DFT results

Crystal  Space group  Functional  Computed VBM–CBM gap [eV]
calcium yttrium telluride CaY2Te4  #227  r²SCAN+rVV10  1.91
MoPTe  #194  HSE06  1.27
zirconium chloride ZrCl  #166  optB86b-vdW  0.00
potassium lithium aluminum telluride KLiAl2Te4  #82  HSE06  2.86